Calculated properties

Cu3VY2 (space group R-3m)
functional: DFT-r2SCAN
ΔHf: -0.05 eV/atom

Nb5Sc (space group Cmmm)
functional: rSCAN
average DOS within approximately ±0.2 eV of the Fermi level: 1.483 states/eV per atom

AuPtSr2 (space group P4/mmm)
functional: DFT-PBEsol
elastic Debye temperature θD: 181.0 K

L12 Al3Zr (space group Pm-3m)
functional: DFT (LDA)
lowest zone-centre optic mode frequency (negative when imaginary): 216.3 1/cm

TiCdAg2Te4 (space group I-42m)
functional: DFT-PBEsol
average volume per atom: 31.2 Å³/atom

Zn2CaSi (space group R-3m)
functional: BEEF-vdW
average volume per atom: 20.9 Å³/atom

AlB2-type CaSi2 (space group P6/mmm)
functional: DFT-PBEsol
average DOS within approximately ±0.2 eV of the Fermi level: 0.523 states/eV per atom
⟨vF⟩: 6.677 10⁵ m/s

Sr2SiO4 (space group I4/mmm), on the lattice of Ca2SiO4
functional: DD-RSH-CAM
calculated lowest direct band-gap energy E_dir: 7.849 eV

HfTaMoRu (space group P4mm)
functional: MS0
ΔHf: -0.42 eV/atom

Sn2AgCuSc2S6 (space group Cm), under uniaxial strain of +1% in the [100] direction
functional: DFT-PBEsol
strain energy per atom: 0.249 meV atom⁻¹
uniaxial stress σ (positive in tension): 0.385 GPa

Sn2Ni2BaO7 (space group I4/mmm)
functional: SevenNet-0 (machine-learned potential)
remark: not the ground state
G_Hill: 65.07 GPa
E_VRH: 170.8 GPa
single-crystal elastic constant C11: 250.1 GPa
single-crystal elastic constant C12: 107.8 GPa
single-crystal elastic constant C13: 102.8 GPa
single-crystal elastic constant C33: 237.6 GPa

Ba3Hf2O7 (space group I4/mmm)
functional: revTPSS
remark: doubtful: it includes the strain energy of another functional's geometry
ΔHf: -3.32 eV/atom

Pd2NiNb3Ti6 (space group Cmmm)
functional: r2SCAN+rVV10
average DOS within approximately ±0.4 eV of the Fermi level: 0.978 states/eV per atom

SnHfTi2 (space group Cmcm)
functional: DFT-PBEsol
ΔHf: -0.36 eV/atom

Al4AgNi (space group P4/mmm)
functional: DFT-HSE06
bulk modulus: 95 GPa

BiSrNa2F (space group P4/mmm)
functional: PET-MAD-S 1.6 (machine-learned potential)
ΔHf: -1.77 eV/atom